When a (100)-oriented surface of ruthenium nickel silicide Ru4NiSi5 (C2/m, #12) (17.6 Å thick) is calculated with r2SCAN meta-GGA, the average nearest-neighbour interatomic distance is 2.397 angstrom, the geometric slab thickness excluding atomic radii is 16.23 angstrom and the shortest nearest-neighbor distance is 2.299 angstrom.
When the (10-11) surface of PdNi2Si4 (R-3m) (12.6 Å film) is calculated with r2SCAN meta-GGA, the average nearest-neighbour interatomic distance is 2.301 angstrom, the geometric slab thickness excluding atomic radii is 10.99 angstrom and the shortest nearest-neighbor distance is 2.231 angstrom.
We ran r2SCAN meta-GGA on a (010)-oriented surface of barium platinum silicide Ba2PtSi (Amm2, #38) (5.0 Å thick) and found that its average nearest-neighbour interatomic distance is 2.738 angstrom, its geometric slab thickness excluding atomic radii is 3.865 angstrom and its shortest nearest-neighbor distance is 2.382 angstrom.
We ran r2SCAN meta-GGA on a (001)-oriented surface of barium iridium arsenide BaIrAs2 (Cmcm, #63) (11.3 Å thick) and found that its average nearest-neighbour interatomic distance is 2.689 angstrom, its geometric slab thickness excluding atomic radii is 9.210 angstrom and its shortest nearest-neighbor distance is 2.406 angstrom.
When a (110)-oriented surface of intermetallic Ag7Al3 (Pmm2, #25) (9.4 Å thick) is calculated with r2SCAN meta-GGA, the average nearest-neighbour interatomic distance is 2.758 angstrom, the geometric slab thickness excluding atomic radii is 7.235 angstrom and the shortest nearest-neighbor distance is 2.670 angstrom.
We ran HSE06+D3 on a sheet of Cd2SnBr6 (C2/m) (1 layer) and found that its average nearest-neighbour interatomic distance is 2.817 angstrom, its thickness d from the bottommost to the topmost atom is 3.302 angstrom, its a-axis length is 4.100 angstrom and its b-axis lattice constant is 21.59 angstrom.
When a (11-20)-oriented surface of Zn2Cd3Se2Te3 (R3m, #160) (6.5 Å thick) is calculated with HSE06 hybrid DFT, the average nearest-neighbour interatomic distance is 2.593 angstrom, the geometric slab thickness excluding atomic radii is 5.064 angstrom and the shortest nearest-neighbor distance is 2.393 angstrom.
When the (001) surface of BaCu2Se2 (Pnma) (16.0 Å film) is calculated with DFT (PBEsol), the average nearest-neighbour interatomic distance is 2.549 angstrom, the geometric slab thickness excluding atomic radii is 14.29 angstrom and the shortest nearest-neighbor distance is 2.330 angstrom.
When a 2D form of SnMgSi2O6 (R3, #146) (2L) is calculated with HSE06+D3, the average nearest-neighbour interatomic distance is 1.823 angstrom, the thickness d from the bottommost to the topmost atom is 10.45 angstrom and the avg. interlayer spacing is 6.859 angstrom.
We ran r2SCAN meta-GGA on the (001) surface of TaW3Mo8 (Immm) (4.7 Å film) and found that its average nearest-neighbour interatomic distance is 2.603 angstrom, its geometric slab thickness excluding atomic radii is 2.972 angstrom and its shortest nearest-neighbor distance is 2.514 angstrom.
When a (100) film of SrRhZn (about 9 Å thick (on the ordered crystal's own axes), with Co for the outermost Rh) is calculated with DFT (PBEsol), the average nearest-neighbour interatomic distance is 2.560 angstrom, the thickness d from the bottommost to the topmost atom is 6.928 angstrom and the distance from a substituent to the closest unsubstituted atom of the slab is 2.342 angstrom.
When a (11-20)-oriented surface of Sc2PBi (R3m, #160) (3.7 Å thick) is calculated with r2SCAN meta-GGA, the average nearest-neighbour interatomic distance is 2.587 angstrom, the geometric slab thickness excluding atomic radii is 3.176 angstrom and the shortest nearest-neighbor distance is 2.467 angstrom.
We ran r2SCAN meta-GGA on a (010)-oriented surface of intermetallic Au2Ag7Ga2 (C2/m, #12) (4.0 Å thick) and found that its average nearest-neighbour interatomic distance is 2.605 angstrom, its geometric slab thickness excluding atomic radii is 3.161 angstrom and its shortest nearest-neighbor distance is 2.513 angstrom.
When the (101) surface of W2B (I4/mcm) (5.4 Å film) is calculated with r2SCAN meta-GGA, the average nearest-neighbour interatomic distance is 2.295 angstrom, the geometric slab thickness excluding atomic radii is 3.815 angstrom and the shortest nearest-neighbor distance is 2.277 angstrom.
We ran r2SCAN meta-GGA on a (010)-oriented surface of palladium silver telluride Pd3AgTe (P2_1/m, #11) (7.1 Å thick) and found that its average nearest-neighbour interatomic distance is 2.652 angstrom, its geometric slab thickness excluding atomic radii is 5.344 angstrom and its shortest nearest-neighbor distance is 2.536 angstrom.
We ran r2SCAN meta-GGA on a (101)-oriented surface of intermetallic Y3RuNi2 (P4/mmm, #123) (12.7 Å thick) and found that its average nearest-neighbour interatomic distance is 2.777 angstrom, its geometric slab thickness excluding atomic radii is 11.67 angstrom and its shortest nearest-neighbor distance is 2.655 angstrom.
When a 2D form of InSb2Se (R3m, #160) (2L) is calculated with r2SCAN+D3(BJ), the average nearest-neighbour interatomic distance is 2.784 angstrom, the thickness d from the bottommost to the topmost atom is 13.12 angstrom and the avg. interlayer spacing is 7.874 angstrom.
We ran r2SCAN meta-GGA on the (10-10) surface of RuB (P63/mmc) (9.8 Å film) and found that its average nearest-neighbour interatomic distance is 2.125 angstrom, its geometric slab thickness excluding atomic radii is 8.540 angstrom and its shortest nearest-neighbor distance is 2.081 angstrom.
We ran DFT (PBEsol) on a (10-10)-oriented surface of intermetallic Sc3Ir2Co (P-3m1, #164) (3.9 Å thick) and found that its average nearest-neighbour interatomic distance is 2.406 angstrom, its geometric slab thickness excluding atomic radii is 3.124 angstrom and its shortest nearest-neighbor distance is 2.125 angstrom.
When a (10-10)-oriented surface of hafnium vanadium boride HfV2B6 (P6/mmm, #191) (13.7 Å thick) is calculated with r2SCAN meta-GGA, the average nearest-neighbour interatomic distance is 1.928 angstrom, the geometric slab thickness excluding atomic radii is 12.23 angstrom and the shortest nearest-neighbor distance is 1.696 angstrom.
When a (100)-oriented surface of intermetallic HfNbAg (P4/nmm, #129) (5.1 Å thick) is calculated with r2SCAN meta-GGA, the average nearest-neighbour interatomic distance is 2.803 angstrom, the geometric slab thickness excluding atomic radii is 3.515 angstrom and the shortest nearest-neighbor distance is 2.733 angstrom.
When a (110)-cut slab of iron silicide FeSi (thickness ≈ 14 Å, Ru substituted for the outermost Fe) is calculated with DFT (PBEsol), the average nearest-neighbour interatomic distance is 2.349 angstrom, the thickness d from the bottommost to the topmost atom is 12.04 angstrom and the distance from a substituent to the closest unsubstituted atom of the slab is 2.376 angstrom.
When the (110) surface of Y4RuCu3 (P4/mmm) (4.8 Å film) is calculated with r2SCAN meta-GGA, the average nearest-neighbour interatomic distance is 2.720 angstrom, the geometric slab thickness excluding atomic radii is 2.578 angstrom and the shortest nearest-neighbor distance is 2.713 angstrom.
When the (001) surface of MgScNi (Cmcm) (9.4 Å film) is calculated with r2SCAN meta-GGA, the average nearest-neighbour interatomic distance is 2.564 angstrom, the geometric slab thickness excluding atomic radii is 7.581 angstrom and the shortest nearest-neighbor distance is 2.450 angstrom.
When the (010) surface of Cd2ZnS2Te (Imm2) (8.4 Å film) is calculated with HSE06 hybrid DFT, the average nearest-neighbour interatomic distance is 2.476 angstrom, the geometric slab thickness excluding atomic radii is 6.865 angstrom and the shortest nearest-neighbor distance is 2.341 angstrom.
We ran r2SCAN meta-GGA on the (100) surface of Pd3Bi (Pmma) (7.0 Å film) and found that its average nearest-neighbour interatomic distance is 2.807 angstrom, its geometric slab thickness excluding atomic radii is 4.815 angstrom and its shortest nearest-neighbor distance is 2.791 angstrom.
When a (001)-oriented surface of silver sulfide AgS2 (Pa-3, #205) (6.1 Å thick) is calculated with r2SCAN meta-GGA, the average nearest-neighbour interatomic distance is 2.212 angstrom, the geometric slab thickness excluding atomic radii is 4.338 angstrom and the shortest nearest-neighbor distance is 2.024 angstrom.
When a (111)-oriented surface of nickel zinc nitride Ni6Zn2N (Fm-3m, #225) (8.3 Å thick) is calculated with r2SCAN meta-GGA, the average nearest-neighbour interatomic distance is 2.001 angstrom, the geometric slab thickness excluding atomic radii is 6.614 angstrom and the shortest nearest-neighbor distance is 1.823 angstrom.
We ran r2SCAN meta-GGA on a (101)-oriented surface of intermetallic Sc4NbCo5 (P4/mmm, #123) (12.1 Å thick) and found that its average nearest-neighbour interatomic distance is 2.594 angstrom, its geometric slab thickness excluding atomic radii is 11.46 angstrom and its shortest nearest-neighbor distance is 2.424 angstrom.
We ran HSE06 hybrid DFT on a (100)-oriented surface of ordered CdS0.2Se0.8 (I-4, #82) (19.1 Å thick) and found that its average nearest-neighbour interatomic distance is 2.560 angstrom, its geometric slab thickness excluding atomic radii is 19.02 angstrom and its shortest nearest-neighbor distance is 2.370 angstrom.
We ran r2SCAN meta-GGA on the (110) surface of YScInAl (F-43m) (7.5 Å film) and found that its average nearest-neighbour interatomic distance is 3.053 angstrom, its geometric slab thickness excluding atomic radii is 5.790 angstrom and its shortest nearest-neighbor distance is 2.979 angstrom.
We ran DFT (PBEsol) on a (001) film of TiPdP (about 11 Å thick (on the ordered crystal's own axes), with Zr for the outermost Ti) and found that its average nearest-neighbour interatomic distance is 2.452 angstrom, its thickness d from the bottommost to the topmost atom is 9.806 angstrom and its distance from a substituent to the closest unsubstituted atom of the slab is 2.588 angstrom.